Computed values

DFT-r2SCAN predicts that the (331) surface of TiFeRuSi (F-43m) (no spin) (remark: may be polar) has a surface energy per unit area of 3.09 J/m2.

r2SCAN+rVV10 gives the (0001) surface of GaTe (R-3m) a surface energy per unit area of 0.13 J/m2.

DFT-r2SCAN predicts that the (111) surface plane of TaRuBa2O6 (Fm-3m, No. 225) has a surface energy per unit area of 1.51 J/m2.

DFT-r2SCAN predicts that the (10-13) surface plane of RhY2As2 (P6_3/mmc, No. 194) has a surface energy per unit area of 1.08 J/m2.

DFT-r2SCAN gives the (100) surface plane of MgSrSiO4 (Pnma, No. 62) a surface energy per unit area of 1.38 J/m2.

DFT-r2SCAN gives the (011) surface plane of Ga2Ge2O7 (P2_1/c, No. 14) a surface energy per unit area of 1.22 J/m2.

DFT-r2SCAN gives the (310) surface plane of Mg5PbAg12Ge6Se24 (C2, No. 5) a surface energy per unit area of 0.31 J/m2.

DFT-r2SCAN gives the (10-17) surface plane of ReW3Zr2 (R-3m, No. 166) a surface energy per unit area of 3.26 J/m2.

DFT-r2SCAN predicts that the (111) surface plane of CoZn2CuS4 (I-42m, No. 121) has a surface energy per unit area of 0.70 J/m2.

DFT-r2SCAN predicts that the (10-11) surface of AcSn3 (P63/mmc) has a surface energy per unit area of 0.47 J/m2.

DFT-r2SCAN predicts that the (111) surface plane of Fe8Mn3Si5 (Pm-3m, No. 221) has a surface energy per unit area of 2.24 J/m2.

DFT-r2SCAN gives the (210) surface plane of spinel Mg2GeO4 a surface energy per unit area of 1.92 J/m2.

DFT-r2SCAN gives the (112) surface plane of Mo3Ta2Mg2N8 (Cmcm, No. 63) (remark: may be polar) a surface energy per unit area of 2.46 J/m2.

DFT-r2SCAN predicts that the (001) surface plane of PaCaSb2 (I4_1/amd, No. 141) has a surface energy per unit area of 0.60 J/m2.

DFT-r2SCAN predicts that the (001) surface plane of AuNa2KO2 (Ibam, No. 72) (same facet, different termination) (remark: may be polar) has a surface energy per unit area of 1.51 J/m2.

DFT-r2SCAN predicts that the (331) surface plane of L21 AlVFe2 (NSP calculation) has a surface energy per unit area of 3.65 J/m2.

DFT-r2SCAN predicts that the (011) surface plane of PtTm2 (Pnma, No. 62) has a surface energy per unit area of 1.29 J/m2.

DFT-r2SCAN predicts that the (010) surface plane of ordered Mg0.2Zn0.8O (Pna2_1, No. 33) has a surface energy per unit area of 1.18 J/m2.

DFT-r2SCAN gives the (0001) surface plane of AlOsThH2 (P6_3/mmc, No. 194) a surface energy per unit area of 1.37 J/m2.

DFT-r2SCAN gives the (11-20) surface of Lu2Zn6Th2O6S7 (P3m1) a surface energy per unit area of 0.72 J/m2.

DFT-r2SCAN gives the (10-1) surface plane of Zr3Sc4O12 (P-1, No. 2) a surface energy per unit area of 1.16 J/m2.

DFT-r2SCAN predicts that the (001) surface plane of PdZr5Ge2 (Cmcm, No. 63) has a surface energy per unit area of 1.67 J/m2.

DFT-r2SCAN predicts that the (111) surface plane of L21 InHfAu2 has a surface energy per unit area of 0.94 J/m2.

DFT-r2SCAN gives the (10-11) surface plane of B6O3N4 (P31m, No. 157) (remark: may be polar) a surface energy per unit area of 2.79 J/m2.

DFT-r2SCAN gives the (21-31) surface plane of Pt2Co3La (P6/mmm, No. 191) a surface energy per unit area of 1.53 J/m2.

DFT-r2SCAN predicts that the (001) surface of Sc2ZrTaReOs3 (Pmm2) has a surface energy per unit area of 2.68 J/m2.

DFT-r2SCAN predicts that the (10-11) surface plane of TaAgO3 (R-3c, No. 167) (remark: may be polar) has a surface energy per unit area of 1.36 J/m2.

DFT-r2SCAN gives the (100) surface plane of CaCs2GeO4 (I-4, No. 82) a surface energy per unit area of 0.61 J/m2.

DFT-r2SCAN predicts that the (11-20) surface plane of Pb30CsSe30Br (R-3, No. 148) has a surface energy per unit area of 0.30 J/m2.

DFT-r2SCAN gives the (001) surface of TiPt2Zn (Pmmn) a surface energy per unit area of 1.53 J/m2.

r2SCAN+rVV10 gives the (100) surface of SnTa2O6 (C2/c) a surface energy per unit area of 0.68 J/m2.

DFT-r2SCAN gives the (001) surface plane of NiTaB (Pnma, No. 62) (NSP calculation) a surface energy per unit area of 3.47 J/m2.